Simulation summary

According to r2SCAN meta-GGA, orthorhombic EuNi5P3 (Cmcm) has a mean Bader basin volume (Eu) of 17.8 Å³, a mean Bader basin volume (Ni) of 11.0 Å³ and a mean Bader basin volume (P) of 15.3 Å³.